{"compound": "ordered CuInSe1.5S0.5", "space_group": "C2", "method": "TM", "remark": "doubtful: it includes the strain energy of another functional's geometry", "energy of mixing ΔE_mix (reference states: CuInSe2 and CuInS2, both in space group I-42d) [meV/atom]": 1.400}